Formula; Symmetry; Functional; Remark; Result
rhombohedral VLiO₃; R3c; r2SCAN meta-GGA; -; bulk modulus B_0 107 GPa
monoclinic Cr₂Cs₂HCl₅; Cc; r²SCAN+U+rVV10; -; computed smallest direct gap 1.37 eV
cubic Na₆SbOI; F-43m; HSE06 hybrid DFT; -; computed bandgap 0.8 eV
Na9Au2Sb4; R-3m; r2SCAN meta-GGA; -; mean atomic volume 29 Å³/atom
Sr2Ca3Al3; I4cm; r2SCAN meta-GGA; -; "calculated density 2.30 g/cm3; signed distance to the hull of all other phases (positive above) 40 meV atom⁻¹; cohesive energy of the solid 2.75 eV/atom; Fermi-level density of states 0.63 per eV per atom"
NiRhF6; R-3; r²SCAN+U; -; enthalpy of formation -2.0 eV/atom
tetragonal ThSbN; I4₁/amd; r2SCAN meta-GGA; -; "largest atom-resolved magnetic moment 0.03 Bohr magnetons; magnetic polarization J 0.02 T; spin polarization ratio at the Fermi energy (absolute value) 43 %"
trigonal EuSO₄; P-3m1; r2SCAN meta-GGA; the magnetic order is undecided; total magnetic moment per atom 1.2 μ_B/atom